formula  space group  system  method  remark  result  lab value
MnPd2Sb  No. 123  (110)-layered antiferromagnetic order  AM05  -  total magnetic moment per atom 0.0 Bohr magnetons per atom  MnPd2Sb (phase not stated): saturation moment per atom = 1.1 μB
Au2BiAsO8  No. 5  -  DFT (PBE)  -  directionally averaged hole effective mass (harmonic mean) 4.259 mₑ  -
Cu4CdZnSn2S8  P-42m  -1% biaxial strain in the (001) plane  hybrid DFT (HSE06)  -  computed band gap 1.2 eV  -
CdI2  -  sheet  PBE+D3(BJ)  -  ionization energy 6.3 eV  -
NiAs-type barium oxide  No. 194  +0.5% (0001) biaxial strain  DFT (r2SCAN)  -  lowest zone-center optical phonon frequency (negative if imaginary) 77.99 cm-1; relative permittivity ε_r (electronic contribution, averaged over directions) 4.167; long-wavelength index of refraction (isotropic average) 2.041; birefringence (n_e − n_o) 0.042  unstrained BaO (Fm-3m): electronic permittivity = 4 (square of refractive index), refractive index = 1.98 (at 589.3 nm, 293 K)
InGaMgO4  No. 160  -0.5% uniaxial deformation along [0001]  DFT (PBEsol)  -  E_strain 0.188 meV per atom; tension-positive uniaxial stress -0.856 GPa  -
Ni2AgIn3  No. 65  -  PET-OMat-S (machine-learned potential)  without LO-TO splitting  maximum zone-center phonon frequency (no LO-TO splitting) 214 cm-1  -
Cd2ZnTe3  No. 8  +1% uniaxial deformation along [001]  mBJ  -  directionally averaged hole effective mass (harmonic mean) 0.323 mₑ  -